Simulation summary

* NbTa2TiO8 in Pmm2: optB88-vdW (remark: doubtful: it relaxed to a cell whose proportions differ from the given one's by over 8%) density of states within about 0.4 eV of the Fermi level 0.226 states/eV per atom
* Co2CuAl2 in R-3m: SOGGA density of states within about 0.4 eV of the Fermi level 1.004 states/eV per atom, spin polarisation near the Fermi level -48.78 %, largest spin moment on one atom 1.134 μB
* In in P63/m: BLYP density of states within about 0.4 eV of the Fermi level 0.480 states/eV per atom
* GdPd2GaSi2 in Cmmm: r²SCAN density of states within about 0.4 eV of the Fermi level 0.288 states/eV per atom, spin polarisation near the Fermi level -0.88 %, shear modulus (Hill average) 58.94 GPa, Young's modulus (Hill average) 154.3 GPa, highest zone-centre vibration of the computed cell 366.5 cm⁻¹, largest spin moment on one atom 7.098 μB
* TaNb2VO8 in P2/m, iron replacing niobium, 1 in 4: TM density of states within about 0.4 eV of the Fermi level 0.271 states/eV per atom, spin polarisation near the Fermi level 34.72 %, net spin moment of the cell 8.999 μB, largest spin moment on one atom 3.556 μB
* CsCl-type CoSi in Pm-3m, In substituting for Co, 6.25% In: PBEsol density of states within about 0.4 eV of the Fermi level 0.741 states/eV per atom, spin polarisation near the Fermi level -20.93 %, largest spin moment on one atom 0.484 μB
* CsTe2O6 in Fd-3m, neutral hydrogen at an interstitial site, 36-atom cell: PBEsol density of states within about 0.4 eV of the Fermi level 0.086 states/eV per atom
* Bi3Sr2 in C2/m, tin replacing bismuth (9-fold site), 1 in 15: BLYP density of states within about 0.4 eV of the Fermi level 0.411 states/eV per atom
* RhNiSi2 in P4mm, Sb substituting for Si (next to 4 Ni, 2 Rh and 4 Si), 1 in 16: r2SCAN+rVV10 density of states within about 0.4 eV of the Fermi level 0.311 states/eV per atom
* In3Sc2Sr in P4/mmm, neutral scandium-on-indium antisite (13-fold site), 24-atom cell: PBEsol density of states within about 0.4 eV of the Fermi level 0.891 states/eV per atom
* RuO2 in P42/mnm, Pd substituting for Ru, 1 in 8: optB88-vdW density of states within about 0.4 eV of the Fermi level 0.578 states/eV per atom
* GdCd3 in P63/mmc: r²SCAN density of states within about 0.4 eV of the Fermi level 0.524 states/eV per atom, spin polarisation near the Fermi level -8.86 %, largest spin moment on one atom 7.278 μB
* HfSc2Ru4In in C2/m: PBEsol density of states within about 0.4 eV of the Fermi level 0.775 states/eV per atom, energy of mixing from Hf3Ru4In and Sc3Ru4In in the R-3m structure -22.26 meV/atom
* Ag2V3S6Te in P-62m, N substituting for S (4-fold site), 5.56% N: LDA density of states within about 0.4 eV of the Fermi level 0.421 states/eV per atom
* Ta2Si in I4/mcm, gallium replacing tantalum, 1 in 16: optPBE-vdW density of states within about 0.4 eV of the Fermi level 0.580 states/eV per atom
* TaCu3 in P4/mmm, neutral Cu vacancy (13-fold site), 32-atom cell: AM05 density of states within about 0.4 eV of the Fermi level 0.616 states/eV per atom
* Si6C in I-4m2, germanium replacing silicon (site 4 of 7), 8.33% Ge: GFN1-xTB (tight binding) density of states within about 0.4 eV of the Fermi level 0.043 states/eV per atom
* B2 VRu in Pm-3m, Bi substituting for Ru, 1 in 16: SOGGA density of states within about 0.4 eV of the Fermi level 1.439 states/eV per atom
* Cu2ScMg in Fm-3m, tin replacing magnesium, 1 in 8: WC density of states within about 0.4 eV of the Fermi level 0.578 states/eV per atom
* Ti8CN3 in P-4m2, oxygen replacing nitrogen (site 1 of 2), 1 in 6: LAK density of states within about 0.4 eV of the Fermi level 0.466 states/eV per atom
* BiSc4Se3 in Pmmm: r²SCAN density of states within about 0.4 eV of the Fermi level 0.582 states/eV per atom
* shandite-type In2Ni3Se2, sulfur replacing selenium, 1 in 8: HSE06 density of states within about 0.4 eV of the Fermi level 0.304 states/eV per atom
* MgCu2O3 in Pmmn, P substituting for Mg, 25% P: PBEsol density of states within about 0.4 eV of the Fermi level 0.489 states/eV per atom
* TiZr4Hf2Sc in P4/mmm, lead replacing titanium, 1 in 4: PBEsol density of states within about 0.4 eV of the Fermi level 1.393 states/eV per atom